compound  space group  method  remark  mean density of states in a window of roughly ±0.2 eV centred on EF [states/eV per atom]
Sn1 Te2  No. 140  HSE  -  0.045
LiPt2  Fd-3m  GGA-PBEsol  doubtful  0.384